Computed values

PBEsol ΔSCF on r2SCAN+rVV10 geometries run on bare monoclinic ZrO2(-111), O atom (in OH; bonded to H, and to Zr of the surface; accepting an H bond from O) of reacted H2O (split into OH (on Zr) and H (on O)), coverage 0.75 per nm² (remark: its lab check passed, but had no case like this; other products may be lower) finished: core-level O 1s binding energy (from the vacuum level of the adsorbate-free surface, calibrated to one measured line) = 535.96 eV, core-level O 1s binding-energy shift (relative to the substrate's own line) = 0.63 eV
PBEsol ΔSCF on r2SCAN+rVV10 geometries run on α-cristobalite SiO2(101) with 4.9 single silanols per nm², surface O atom (bonded to Si, and to Hf of the adsorbate; 0.3 Å below the adsorbate-free surface's top heavy atom) beside the adsorbed product of the step O-Hf(NEtMe)3* + tBuOH → O-Hf(NEtMe)2(OtBu)* + HNEtMe (earlier: Hf(NEtMe)4 binds at O-H and loses NEtMe as HNEtMe), coverage 0.61 per nm² (remark: its lab check passed, but had no case like this; the product may have lower forms) finished: core-level O 1s binding energy (from the vacuum level of the adsorbate-free surface, calibrated to one measured line) = 536.40 eV, core-level O 1s binding-energy shift (relative to the substrate's own line) = -1.54 eV